First-principles data

amorphous indium gallium oxide with an atomic In:Ga ratio of 1:5, O atom (bonded to 2 In and 2 Ga at 1.96 to 2.32 Å), pristine structure from quench run 1; r2SCAN with semicore states (remark: such values missed their lab check; a learned potential made the glass); quadrupole coupling C_Q of ¹⁷O: 1.29 MHz